Simulation summary

[r²SCAN+rVV10] Ag2SeO4 [No. 70]: formation energy = -0.57 eV/atom [lab value: formation enthalpy = -420.5 kJ/mol (298 K)]
[r2SCAN meta-GGA] Sc4CuGa3 [No. 38]: formation energy = -0.57 eV/atom
[r²SCAN+rVV10] Lu3Pd4 [R-3]: formation energy = -0.97 eV/atom
[r²SCAN+U] Bi2FeO6 [No. 150]: formation energy = -1.23 eV/atom